First-principles data

According to r2SCAN, an excess Mo atom in non-crystalline MgAl2O4 (net charge +2, mean of per-cell minimum-energy sites) (remark: this method missed its lab check; a learned potential made the glass) has a distance between Mo and the closest atom of 2.09 Å.
According to r2SCAN, Mo on Si's site at the Si core of the 90° Shockley partial in SiC in F-43m (Burgers vector 1/6⟨112⟩, line along ⟨110⟩, glide plane (111), core structure: glide set, with the double-period reconstruction, one defect per 12.3 Å of line) has a dNN(Mo) at the dislocation core, q = +1 of 1.99 Å, a Löwdin charge on Mo at the dislocation core in charge state +1 of 1.10 e, a m_Hirshfeld(Mo) at the dislocation core, q = +1 of 0.78 Bohr magnetons, a distance of the lowest-energy site from the dislocation core centre, charge state +1 of 1.9 Å and a ΔV/V (Voronoi) of its most favorable site in the clean core (q = +1) of 9.2 %.